Crystal; Symmetry; Theory; Result
MgCo3V4O12; Im-3; r2SCAN; volume 9.7 Å³/atom
Ba2UMgS6; Fm-3m; HSE06; electron effective mass 1.18 m_e